Computed values

| Formula | Space group | Case | Method | Remark | Formation energy per atom [eV per atom] |
|---|---|---|---|---|---|
| Ga4As3Sb | Cm, No. 8 | - | PBEsol | - | -0.23 |
| Hf2CO | R-3m, No. 166 | - | PBEsol | - | -1.82 |
| GaTiSb | Fdd2, No. 43 | - | rev-vdW-DF2 | doubtful: it includes the strain energy of another functional's geometry | -0.29 |
| BiSbSe3 | R3m, No. 160 | - | PBE+D3(BJ) | - | -0.33 |
| PdNbY | I4mm, No. 107 | - | PBE | doubtful: it includes the strain energy of another functional's geometry | -0.17 |
| L12 Pt3Zn | Pm-3m, No. 221 | - | RPBE | doubtful: it includes the strain energy of another functional's geometry | -0.31 |
| Al4BSb2As3 | Imm2, No. 44 | - | PBE+D4 | doubtful: it includes the strain energy of another functional's geometry | -0.07 |
| NbTaY3La3O14 | P1, No. 1 | - | PBEsol | - | -3.48 |
| WAlBi | I4mm | - | PET-MAD-S 1.6 (machine-learned potential) | - | 0.55 |
| Ni2YP2 | I4/mmm, No. 139 | - | PBEsol | - | -1.13 |
| HfSbCl | P3m1 | sheet, 1 layer | PET-MAD-S 1.6 (machine-learned potential) | doubtful: it includes the strain energy of another functional's geometry | -0.91 |
| HfLi2F6 | P-31m, No. 162 | - | PBE | - | -3.48 |
| TiCrSi2 | Imm2 | - | PBEsol | - | -0.38 |
| WTe2 | Pmn21 | sheet, 1 layer | PET-OMAD-S (machine-learned potential) | doubtful: it includes the strain energy of another functional's geometry | -0.06 |
| TiTaO4 | P21/c | - | PBE | - | -2.85 |
| AgCuAs2S2 | Pmn21 | - | PBE | - | -0.12 |